compound  system  method  remark  activation barrier from the adsorbed reactant [eV]
Si2H6* dissociation to SiH3SiH2* + H* on Cl/Mo(110) with 5.3 Cl atoms/nm²  cell cross-section 1.12 nm^2  rev-vdW-DF2  this method missed its lab check on clean surfaces' barriers; an adsorbate has partly split; it may split as it lands  0.05
elementary step CH3C(CH3)CH3* + * → CH3C(CH2)CH3* + H* on Ru(10-15)  -  r²SCAN+rVV10//rev-vdW-DF2  the same calculation in rev-vdW-DF2 missed its lab check  0.09